formula	space group	method	assured hole complexity factor calculated with the HSE06 hybrid functional	assured HSE06 hole DOS effective mass [m_e]	electron Fermi-surface complexity factor calculated with the HSE06 hybrid functional	smallest principal electron effective mass (HSE06) [m_e]	largest principal electron effective mass (HSE06) [m_e]	smallest HSE06-calculated vertical energy difference between the electron band and the next band near the CB edge [eV]
Zn4In2As3I5	Amm2, No. 38	HSE	2.5	1.13	0.9	0.15	0.22	0.93